Crystal & Space group & System & Method & Result \\
\hline
MgCd3S4 & P21/m & - & DFT-PBEsol & unit-cell parameter a 6.561 Å; lattice parameter b 3.788 Å; lattice parameter c 12.55 Å \\
cubic Si4Ge3C & P-43m & - & DFT-PBEsol & theoretical energy gap 0.0 eV \\
tetragonal SrCu2As2 & I4/mmm & (1 0 0) surface plane, slab thickness = 4.1 Å & DFT-PBEsol & WF 3.5 eV \\
Pb3ZrTi2O9 & Pmm2 & Ag substituting for Pb (site 2 of 2), 1 in 6 & DFT-PBEsol & M_tot per cell 1 Bohr magnetons; highest spin moment of any atom 0.357 Bohr magnetons \\